1. bixbyite In2O3 in Ia-3, interstitial Si, charge +4, no free-carrier scattering, 1e20 defects/cm³: r2SCAN + T-matrix and Boltzmann transport (remark: this method missed its lab check on dopants that give free carriers; the defect's scattering is probably a little low) lattice thermal conductivity at 300 K (free paths limited by boundaries to 20 nm) 2.86 W/(m K), lattice thermal conductivity at 300 K (free paths limited by boundaries to 100 nm) 4.12 W/(m K), lattice thermal conductivity at 300 K (free paths limited by boundaries to 1000 nm) 6.49 W/(m K)
2. α-Ga2O3 in R-3c, La on Ga's site, neutral, La relaxed off the site, 1e20 defects/cm³, averaged over directions: PBEsol (partly with r2SCAN force constants) + T-matrix and Boltzmann transport (remark: the same calculation in r2SCAN missed its lab check; the change in the bonds probably reaches beyond the atoms calculated) lattice thermal conductivity at 300 K (with only the defect's mass change) 14.2 W/(m K), lattice thermal conductivity at 300 K (with only the defect's force-constant change) 13.5 W/(m K)
3. wurtzite InN in P63mc, V on In's site, charge +2, no free-carrier scattering, 1e20 defects/cm³: PBEsol (partly with r2SCAN force constants) + T-matrix and Boltzmann transport (remark: the same calculation in r2SCAN missed its lab check on dopants that give free carriers; the defect's scattering is probably a little low; the change in the bonds probably reaches beyond the atoms calculated; from a small supercell, whose images affect the defect strongly; the host's gap nearly or wholly closes in this functional) lattice thermal conductivity at 300 K (perpendicular to c) 54.8 W/(m K), lattice thermal conductivity at 300 K (along c) 57.7 W/(m K)
4. zinc-blende AlP, chromium substituting for aluminum, defect conc. 1E20/cm3, q = +1, 2 unpaired e⁻, excl. free-carrier scattering: r2SCAN + T-matrix and Boltzmann transport (remark: this method missed its lab check on dopants that give free carriers; the defect's scattering is probably a little low; leaves out scattering by the defect's spin or reorientation) lattice thermal conductivity at 300 K (free paths limited by boundaries to 20 nm) 11.6 W/(m K), lattice thermal conductivity at 300 K (free paths limited by boundaries to 100 nm) 25.0 W/(m K), lattice thermal conductivity at 300 K (free paths limited by boundaries to 1000 nm) 45.9 W/(m K)